First-principles data

Within DFT (LDA), Ag5Pd3Al in Imm2 (remark: doubtful: it includes the strain energy of another functional's geometry) is found to have an energy of mixing from Pd8Al and Ag8Al in the I4/mmm structure of -61.82 meV/atom.
Within LAK, Ag₇PdAl in Imm2 (remark: doubtful: it includes the strain energy of another functional's geometry) is found to have an energy of mixing from Pd8Al and Ag8Al in the I4/mmm structure of -22.91 meV/atom.